[PBE] As₃Se₂S [P3̄m1] (remark: doubtful): density of states within about 0.2 eV of the Fermi level = 0.571 states/eV per atom
[PBEsol] ordered Mg₀.₅Zn₀.₅SnO₃ [R3], at 2 GPa: lowest optical phonon at the zone centre (negative if imaginary) = 131.0 cm⁻¹, mean electronic relative permittivity = 4.278, long-wavelength refractive index (mean over directions) = 2.068, birefringence (extraordinary less ordinary index) = -0.079
[PBE] Zr4Al2CN [P-3m1]: density of states within about 0.2 eV of the Fermi level = 0.379 states/eV per atom
[RPBE] VCo₃N [Pm3̄m]: net magnetic moment = 1.0 μB per atom
[HSEsol] SiSSe, sheet: calculated band gap = 1.4 eV
[HSE06@PBE] Ga₃PAs₂ [Imm2]: calculated band gap = 1.3 eV
[r²SCAN] Ag₅CuSn₂ [Pmm2], uniaxially strained by +3% along [100]: longest distance from Cu to its first shell of neighbours = 2.975 Å, mean transverse strain = -1.098 %
[PBE] iron dibromide [P4₂/mnm] (remark: not the ground state): calculated band gap = 0.0 eV
[r²SCAN] WReO₆, sheet, biaxial in-plane strain ε = +4.8% (remark: doubtful): work function = 5.8 eV
[PBE+D3(BJ)] In₅GaSe₆, sheet, biaxial in-plane strain ε = +1.5%: mean electron effective mass = 0.18 electron masses
[LDA] In2PAs [P-4m2], +3% uniaxial strain along [001]: volume = 26 Å³ per atom
[MACE-MPA-0 (machine-learned potential)] ScIn₂Al₃N₆ [P3m1]: lowest optical phonon at the zone centre (negative if imaginary) = 46.37 cm⁻¹
[PBEsol] Sr2CuTl2O6 [Cmce]: longest distance from Tl to its first shell of neighbours = 2.110 Å
[r2SCAN+rVV10] SbB₅N₆ [Amm2] (remark: doubtful): density of states within about 0.4 eV of the Fermi level = 0.218 states/eV per atom
[PET-OMat-S (machine-learned potential)] CuCd₄As₃ [P6̄m2], at 1.5 GPa: volume = 22 Å³ per atom
[PBE] TlFeO3 [R-3c]: density of states within about 0.2 eV of the Fermi level = 0.486 states/eV per atom, spin polarisation near the Fermi level = -49.07 %, largest spin moment on one atom = 2.790 μB